r²SCAN+rVV10 predicts that TaN(101̄0) (P6̄m2)/tetragonal NbPd₃(001) has a work of separation of 3.25 J/m², a shortest distance across of 2.05 Å and a contact potential of 0.70 eV.
r²SCAN+rVV10 with HSE06 band edges predicts that a cubic ZrRu(100)/cubic Cs₂SnCl₆(100) Schottky contact (remark: this method failed a lab check: a barrier's change between two metals on one substrate) has an electron barrier of 0.92 eV and a hole barrier of 3.00 eV.
r²SCAN+rVV10 gives Al₂SiO₅(001) with a W(110) overlayer (remark: this method failed a lab check: a work of adhesion's change between two substrates) a work of separation of 1.37 J/m², a work of adhesion (at most twice the metal's surface energy) of 1.37 J/m² and a contact angle of 131 degrees.
r²SCAN+rVV10 with HSE06 band edges predicts that the tetragonal LaCuOS(001)/half-Heusler DyNiSb(100) heterojunction (remark: 4f levels left out) has a valence offset (film less substrate) of -1.21 eV and a conduction offset (film less substrate) of 1.22 eV.
r2SCAN meta-GGA predicts that tetragonal TiO₂ [I4₁/amd] (remark: a coarse k-mesh leaves it low) has an electronic permittivity of 6.0. Experimentally, TiO2 (rutile, P42/mnm) has an electronic permittivity of 7.
r²SCAN+rVV10 predicts that ferroelectric orthorhombic HfO₂(110)/cubic NiAl(110) (remark: this method missed its lab check) has a static permittivity of the film along the normal of 20.8.
r²SCAN+rVV10 with HSE06 band edges predicts that P63mc ZnO(0001)A on Fm-3m CeO2(111) has a valence offset (film less substrate) of 0.46 eV and a conduction offset (film less substrate) of -0.50 eV.
r2SCAN meta-GGA predicts that the Ta₃Ru/a-ZrO₂ interface (remark: a learned potential made the glass) has a work function of the parted electrode of 4.043 eV and a unrelaxed work of separation of 3.408 J/m².